Computed values

[r2SCAN+rVV10] BCl3 adsorbed on hydroxylated monoclinic HfO2(-111), with 2.3 terminal OH and 2.3 bridging OH per nm², coverage 0.76 per nm², intact (remark: not checked against measurements; a bond of the surface opens): adsorption energy (negative if bound) = -2.38 eV
[PBE0-D3(BJ)] gas-phase reaction SnMe3(NHiPr) → SnMe3(NH2) + propene (remark: not checked against measurements): reaction enthalpy at 298 K = 74.3 kJ/mol, reaction entropy at 298 K and 1 bar = 184 J/(mol K)